compound & symmetry & system & theory & remark & result \\
\hline
Ni₃Co₃Ga₂ & No. 47 & - & GGA-PBEsol & - & aggregate compressional wave velocity V_P 5.725 km/s; S-wave velocity of the polycrystalline material 2.800 km/s; θ_D^el 420.5 K \\
ScSe & No. 194 & using the ScTe cell parameters & PET-OMat-S (machine-learned potential) & - & C44 26.07 GPa; Poisson's ratio (Voigt–Reuss–Hill average) 0.185; aggregate compressional wave velocity V_P 3.937 km/s; S-wave velocity of the polycrystalline material 2.448 km/s; θ_D^el 271.2 K \\
TiZr₃O₈ & No. 115 & using the HfZr₃O₈ cell parameters & GGA-PBEsol & without LO-TO splitting & highest Γ-point phonon frequency 648 cm^-1 \\
Al8N2P4SbAs & Amm2 & -1.5% uniaxial strain along [001] & GGA-PBEsol & - & DOS within ~0.4 eV of E_F 0.074 states/eV per atom; strain-induced change in total energy 0.883 meV/atom; applied uniaxial stress (σ > 0 for tension) -0.968 GPa \\